Simulation summary

At the HSE06 on r²SCAN geometries level, a Ga atom (bonded to 4 O at 1.84 to 1.91 Å) (the higher in coupling of 2 such) in amorphous In-Ga-Zn oxide (In:Ga:Zn = 1:3:6) (defect-free, quenched sample 3) (remark: such values missed their lab check; a learned potential made the glass) shows a ⁷¹Ga quadrupole coupling constant (C_Q) of 12.5 MHz.
According to ωB97M-V//r²SCAN+rVV10, the reaction Zr(Me2amd)2* + 2 F* → Zr vacancy + ZrF2(Me2amd)2(g) (Me2amd = N,N'-dimethylacetamidinate) at a top Zr atom (originally bonded to already come out onto the surface, 6.4 Å from its site, and has 6 F) on surface-fluorinated monoclinic ZrO2(-111) (F coverage: 18.0 atoms/nm²) (surface: rebuilt, cell area: 1.33 nm²) (remark: not checked against measurements; includes a rearrangement of the surface; the surface has many rebuilt forms, and lower ones may exist; the surface is metastable, as it has a lower form) has a desorption energy (E_des) of the etch product of 3.85 eV.